Within DFT-r2SCAN, a single La impurity atom in glassy SiOₓ with x = 1.5 (charge: +1, configurational average over supercells) (remark: the glass is a bond-switching model) is found to have a host strain energy at the saddle point of the hop of 8.04 eV.
Within DFT-r2SCAN, amorphous La2Si2O7 with one added Al atom (charge: +1, configurational average over supercells) (remark: a learned potential made the glass; a saddle is unconfirmed) is found to have a host strain energy at the saddle point of the hop of 6.51 eV.
amorphous Si3N4 with one added Li atom (charge: +1, configurational average over supercells) was studied in DFT-r2SCAN (remark: a learned potential made the glass), where its host strain energy at the saddle point of the hop equals 1.11 eV.